When Ti substituting for Sn in rutile tin dioxide (No. 136) (charge +1, spin 1/2, about C2v symmetry, nucleus: Sn with 6 O at 2.06 to 2.09 Å, 3.73 Å from the atom with the most spin, mean of 2 alike) is calculated with PBEsol on HSE06 geometries (remark: the isotropic part lacks core polarization), the a_iso(¹¹⁹Sn) is 27.2 MHz and the anisotropic ¹¹⁹Sn hyperfine coupling constant b (A∥ = a + 2b) is -0.28 MHz.